Computed values

According to HSE06 ΔSCF on r²SCAN+rVV10 geometries, a surface O atom (bonded to H and 2 Al; donating an H bond to O; 1.3 Å below the surface's top heavy atom) of amorphous Al$_{2}$O$_{3}$ surface with OH at an areal density of 7.2 nm⁻² (remark: one small patch, and a learned potential made the glass; the surface is metastable, as it has a lower form) has a core-level O 1s binding energy (from the vacuum level, calibrated to one measured line) of 537.30 eV and a core-level O 1s binding-energy shift (relative to the substrate's own line) of 1.31 eV.
At the HSE06 ΔSCF on r²SCAN+rVV10 geometries level, a surface O atom (bonded to 3 Si; 3.7 Å below the adsorbate-free surface's top heavy atom) beside reacted SiHCl3 (split into Cl3Si (on O) and H (on Si)) on dried amorphous SiO2, with strained, exposed Si and 1.4 free OH per nm² (coverage 0.69 per nm²) (remark: its lab check passed, but had no case like this; one small patch, and a learned potential made the glass; the surface is metastable, as it has a lower form; other products may be lower) shows a core-level O 1s binding energy (from the vacuum level of the adsorbate-free surface, calibrated to one measured line) of 539.05 eV and a core-level O 1s binding-energy shift (relative to the substrate's own line) of 0.89 eV.
At the HSE06 ΔSCF on r²SCAN+rVV10 geometries level, a surface O atom (bonded to 2 Hf, and to Hf of the adsorbate; 0.6 Å below the adsorbate-free surface's top heavy atom) beside intact adsorbed HfI4 on hydroxylated monoclinic HfO2(-111), with 2.3 terminal OH and 2.3 bridging OH per nm² (coverage 0.76 per nm²) (remark: its lab check passed, but had no case like this; at best metastable, as a reacted form is lower; a bond of the surface opens) shows a core-level O 1s binding energy (from the vacuum level of the adsorbate-free surface, calibrated to one measured line) of 535.85 eV and a core-level O 1s binding-energy shift (relative to the substrate's own line) of 0.65 eV.